Computed values

[transition-state theory on PBEsol with r2SCAN+rVV10's prefactor] lone H ad-atom on Mo(211) (remark: the same calculation in r2SCAN+rVV10 missed its lab check on barriers): rate per path of hopping in the second easiest direction (25 °C) = 5.5e+06 s⁻¹, rate per path of hopping in the second easiest direction (100 °C) = 1e+08 s⁻¹, rate per path of hopping in the second easiest direction (250 °C) = 2.9e+09 s⁻¹, rate per path of hopping in the second easiest direction (400 °C) = 1.9e+10 s⁻¹
[transition-state theory on rev-vdW-DF2 with r2SCAN+rVV10's prefactor] individual Mg atom on an uncovered NiAl(110) substrate (remark: the same calculation in r2SCAN+rVV10 missed its lab check on barriers): rate per path of hopping in the second easiest direction (25 °C) = 11000 s⁻¹, rate per path of hopping in the second easiest direction (100 °C) = 550000 s⁻¹, rate per path of hopping in the second easiest direction (250 °C) = 5e+07 s⁻¹, rate per path of hopping in the second easiest direction (400 °C) = 6.1e+08 s⁻¹
[transition-state theory on r2SCAN+rVV10 with PBEsol's prefactor] lone Nb ad-atom on W(211) (remark: this method missed its lab check on barriers; the program warned about an electronic state; the slab's magnetism may be an artefact): rate per path of hopping in the second easiest direction (25 °C) = 2.7e-38 s⁻¹, rate per path of hopping in the second easiest direction (100 °C) = 3.1e-28 s⁻¹, rate per path of hopping in the second easiest direction (250 °C) = 9.3e-17 s⁻¹, rate per path of hopping in the second easiest direction (400 °C) = 2.1e-10 s⁻¹
[transition-state theory on r2SCAN+rVV10] lone Sb ad-atom on Al(110) (remark: this method missed its lab check on barriers): rate per path of hopping in the second easiest direction (25 °C) = 0.40 s⁻¹, rate per path of hopping in the second easiest direction (100 °C) = 130 s⁻¹, rate per path of hopping in the second easiest direction (250 °C) = 97000 s⁻¹, rate per path of hopping in the second easiest direction (400 °C) = 3.8e+06 s⁻¹
[transition-state theory on rev-vdW-DF2] individual Al atom on an uncovered RuO2(110) substrate (remark: the same calculation in r2SCAN+rVV10 missed its lab check on barriers): rate per path of hopping in the second easiest direction (25 °C) = 7.8e-11 s⁻¹, rate per path of hopping in the second easiest direction (100 °C) = 3.7e-06 s⁻¹, rate per path of hopping in the second easiest direction (250 °C) = 0.82 s⁻¹, rate per path of hopping in the second easiest direction (400 °C) = 760 s⁻¹
[transition-state theory on rev-vdW-DF2 with r2SCAN+rVV10's prefactor] adsorbed S monomer on clean NiSi(010) (Miller indices referred to the Pnma cell with shortest edge b) (remark: the same calculation in r2SCAN+rVV10 missed its lab check on barriers; probably depends on the cell's size; the thin slab distorts; the surface is metastable, as it has a lower form): rate per path of hopping in the second easiest direction (25 °C) = 3.2e-10 s⁻¹, rate per path of hopping in the second easiest direction (100 °C) = 9.5e-06 s⁻¹, rate per path of hopping in the second easiest direction (250 °C) = 1.2 s⁻¹, rate per path of hopping in the second easiest direction (400 °C) = 790 s⁻¹
[transition-state theory on r2SCAN+rVV10] isolated Ti adatom on strained Cu(110) (in-plane εxx = εyy = −1.5%) (remark: not checked against measurements): rate per path of hopping in the second easiest direction (25 °C) = 1.4e-12 s⁻¹, rate per path of hopping in the second easiest direction (100 °C) = 1.2e-07 s⁻¹, rate per path of hopping in the second easiest direction (250 °C) = 0.052 s⁻¹, rate per path of hopping in the second easiest direction (400 °C) = 69 s⁻¹
[transition-state theory on r2SCAN+rVV10] single O adatom on the uncovered wurtzite ZnO(10-10) surface (remark: this method missed its lab check on barriers; the search for paths was incomplete; assumes that the spin changes freely along the path): rate per path of hopping in the second easiest direction (25 °C) = 99 s⁻¹, rate per path of hopping in the second easiest direction (100 °C) = 21000 s⁻¹, rate per path of hopping in the second easiest direction (250 °C) = 1e+07 s⁻¹, rate per path of hopping in the second easiest direction (400 °C) = 3.1e+08 s⁻¹
[transition-state theory on r2SCAN+rVV10 with rev-vdW-DF2's prefactor] isolated H atom adsorbed on a bare, distorted cubic TaN(100) slab (remark: this method missed its lab check on barriers; the program warned about an electronic state; the slab's magnetism may be an artefact; a soft, vacancy-free slab, unlike the real crystal): rate per path of hopping in the second easiest direction (25 °C) = 3.9 s⁻¹, rate per path of hopping in the second easiest direction (100 °C) = 1300 s⁻¹, rate per path of hopping in the second easiest direction (250 °C) = 940000 s⁻¹, rate per path of hopping in the second easiest direction (400 °C) = 3.7e+07 s⁻¹
[transition-state theory on PBEsol] lone Zn ad-atom on Rh(110) (remark: the same calculation in r2SCAN+rVV10 missed its lab check on barriers): rate per path of hopping in the second easiest direction (25 °C) = 1.7e-07 s⁻¹, rate per path of hopping in the second easiest direction (100 °C) = 0.0013 s⁻¹, rate per path of hopping in the second easiest direction (250 °C) = 36 s⁻¹, rate per path of hopping in the second easiest direction (400 °C) = 10000 s⁻¹